Computed values

- gas-phase insertion reaction of SiF2 with AlCl3 giving Al(SiClF2)Cl2: ωB97X-D3(BJ) Al Hirshfeld charge (product) 0.47 e, Si Hirshfeld charge (product) 0.36 e